Computed values

According to r²SCAN+rVV10, the added Zr atom (originally bonded to 6 F) carrying 3 NH2 (the surface has 3 F fewer) on β-phase ZrF<sub>4</sub>(100) with a single added ZrF<sub>4</sub> unit (1.54 nm² cell) (remark: a state may be metastable) has a q<sub>Bader</sub>(Zr) of 2.70 e, an overall QTAIM (Bader) charge of the ligands of -1.62 e, an outward displacement of the Zr atom of 0.20 Å, a d<sub>min</sub>(Zr–surface) of 2.13 Å and a number of surface bonds retained by the Zr atom of 2. According to DFT (r2SCAN), Zr on La's site in cubic La2O3 in Ia-3 (on the 8a site with 6 O neighbours at a mean 2.45 Å) (remark: this charge state isn't settled) has a net atomic charge of Zr from Bader analysis, defect charge state +1 of 2.65 e and a net atomic charge of Zr from Bader analysis, defect charge state -1 of 1.99 e. At the r²SCAN+rVV10 level, a top Zr atom (originally bonded to 6 F; already out on the surface, 6.4 Å from its lattice site) carrying 4 C2H5 (the surface has 4 F fewer) on ZrO<sub>2</sub>(-111) (monoclinic, fluorinated surface, 18.0 F/nm²) (in a rebuilt form of the surface, 1.33 nm² cell) (remark: includes a rearrangement of the surface; the surface has many rebuilt forms, and lower ones may exist; the surface is metastable, as it has a lower form) shows a q<sub>Bader</sub>(Zr) of 2.21 e, an overall QTAIM (Bader) charge of the ligands of -1.82 e, an outward displacement of the Zr atom of 0.19 Å, a d<sub>min</sub>(Zr–surface) of 2.14 Å and a number of surface bonds retained by the Zr atom of 1.